Computed values

Calculations on F- and NH-bearing amorphous Si₃N₄, restructured, with 3.4 HF/nm² adsorbed (1.16 nm² surface cell) with r²SCAN+rVV10 (remark: a rebuilt layer, which a real surface needn't reach; from a provisional projection; one patch of a glass that a learned potential made) yield an initial-state average ICOHP of the back bonds to N left unbroken, for surface Si that gains 1 added F neighbours of -8.01 eV and an average Si-N back-bond ICOHP after surface modification (unbroken bonds, surface Si with 1 added F) of -8.38 eV. With r²SCAN+rVV10, we obtain for initially bare NbN(100) after substitution of 7.7 N per nm², each by 3 F (0.78 nm² surface cell) (remark: a rebuilt layer, which a real surface needn't reach; from a provisional projection; r2SCAN+rVV10's magnetism here may be an artefact; the slab may be too thin) an initial-state average ICOHP of the back bonds to N left unbroken, for surface Nb that gains 1 added F neighbours of -3.52 eV and an average Nb-N back-bond ICOHP after surface modification (unbroken bonds, surface Nb with 1 added F) of -3.66 eV.